Simulation summary

NiSi2 (Fm-3m), Nb_i diffusion; r2SCAN; transition-state niobium magnetic moment: 0 Bohr magnetons; defect relaxation volume in the saddle-point configuration: 26.6 Å^3; minimum Nb-Si distance at the transition state: 2.39 Å; minimum Nb-Ni distance at the transition state: 2.65 Å